Calculated properties

| Crystal | Symmetry | Method | Average volume per atom [Å³/atom] |
|---|---|---|---|
| ZrV5 | No. 65 | r²SCAN | 14.8 |